1L WS2 covered by amorphous HfO2, S vacancy (charge 0; 1.5 Å into the monolayer WS2 from the interface; nearest its centre are W at 2.3 Å, W at 2.4 Å and W at 2.5 Å) in a stack by PBEsol on HSE06+D3(BJ) geometries (remark: atoms' shifts narrowly missed their lab check; one small model of the interface) → defect-induced W 4f BE shift in the initial-state approximation (one atom, 4.1 Å from the defect center) 0.02 eV, defect-induced O 1s BE shift in the initial-state approximation (one atom, 4.3 Å from the defect center) 0.01 eV
W(001)/o-Hf0.5Zr0.5O2/W(001) capacitor, interstitial H (1.4 Å outside the electrode's outer plane that the polarization points towards; nearest its centre are H at 0.0 Å, W at 1.8 Å and Hf at 2.0 Å) in a stack by PBEsol on r²SCAN geometries (remark: atoms' shifts narrowly missed their lab check; one small model of the interface) → defect-induced W 4f BE shift in the initial-state approximation (one atom, 1.8 Å from the defect center) 0.06 eV, defect-induced Hf 4f BE shift in the initial-state approximation (one atom, 2.0 Å from the defect center) 0.08 eV, defect-induced Hf 4f BE shift in the initial-state approximation (one atom, 2.2 Å from the defect center) 0.09 eV, initial-state ΔBE(O 1s) due to the defect (avg. of 2 atoms, 2.4 Å from defect center) -0.02 eV, defect-induced O 1s BE shift in the initial-state approximation (one atom, 2.6 Å from the defect center) -0.02 eV, defect-induced W 4f BE shift in the initial-state approximation (one atom, 2.7 Å from the defect center) 0.01 eV